| Crystal | Symmetry | Method | Result |
|---|---|---|---|
| Cs2K3AgAs2 | C2221 | a fit to the RPA's screening (on r²SCAN's bands) | reciprocal screening length 1.07 Å⁻¹ |
| rubidium tetrachloroferrate(III) | I41/a | r²SCAN+U | volumetric mass density 2.50 g/cm3 |
| CsIn4Br5 | I4 | r²SCAN+rVV10 | volumetric mass density 4.43 g/cm3; E_hull (compound itself excluded from the hull) 82 meV per atom; cohesive energy per atom 2.81 eV per atom |
| PbLa3Se3 | C2 | r²SCAN+rVV10 | cell volume per atom 28.3 Å³/atom |
| CsCuAu2S2 | Cmcm | HSE06 | calculated bandgap 2.95 eV |
| HgIr2O6 | C2/m | r²SCAN linear response, mean field | T_N^MFA (linear response) 544 K |
| distorted infinite-layer CaFeO2 | - | r²SCAN+U+rVV10 | magnetic moment 0.00 μ_B/atom |
| Ca12Ni2Sn3 | I4/mmm | r2SCAN | volumetric mass density 3.08 g/cm3; E_hull (compound itself excluded from the hull) 52 meV per atom; cohesive energy per atom 2.97 eV per atom; Fermi-level density of states 0.29 per eV per atom |